Calculated properties

## AlB2-type TiB2 (P6/mmm)
PBE results
softest optical mode frequency at q = 0 (negative if unstable): 510.2 cm-1

## BaPbZr<sub>2</sub>O<sub>6</sub> (P4/mmm)
PBEsol results
remark: doubtful
⟨d<sub>NN</sub>⟩: 2.245 Å
unit cell dimension c: 8.310 Å
mean distance between the zirconium site and the 6 closest atoms: 2.078 Å

## ordered PbS<sub>0.5</sub>Se<sub>0.25</sub>Te<sub>0.25</sub> (P2/m)
optB88-vdW results
remark: doubtful
hole effective mass m<sub>h</sub>* harmonically averaged over directions: 0.139 m_e

## Na2SrSiS4 (P-421m)
PBEsol results
remark: doubtful
hole effective mass m<sub>h</sub>* harmonically averaged over directions: 4.744 m_e

## SbFeAl<sub>2</sub>O<sub>6</sub> (R3)
PBE+U results
volume: 10.7 A^3/atom

## nickel disilicide (NiSi<sub>2</sub>) (Fm-3m), -1% [001] uniaxial strain
PET-OMAD-S (machine-learned potential) results
remark: without LO-TO splitting
ω<sub>max</sub>(Γ): 329 cm-1

## In<sub>3</sub>BN<sub>4</sub> (Pm)
PBE results
D<sub>calc</sub>: 6.417 g/cm^3
⟨d<sub>NN</sub>⟩: 1.875 Å
cell parameter a: 5.379 Å
unit-cell edge length b: 3.400 Å
unit cell dimension c: 5.820 Å
conventional unit cell angle β: 91.16 degrees

## ordered Ge<sub>0.25</sub>Si<sub>0.75</sub>O<sub>2</sub> (P321), (0001) biaxial strain, ε = +1%
rigid-ion Morse (force field) results
volume: 17.9 A^3/atom